First-principles data

Crystal, Space group, System, Theory, Remark, Classical capture barrier from the configuration-coordinate curves (electron capture at charge 0) [eV]
4H-SiC, P63mc, "Ag on Si's site, on the hexagonal site of Si, net spin 3 μB at charge 0 and 2 μB at charge -1", r2SCAN meta-GGA, "the spin is unsure; from an extrapolated curve; such barriers missed their lab check, and real ones can be far lower", 1.38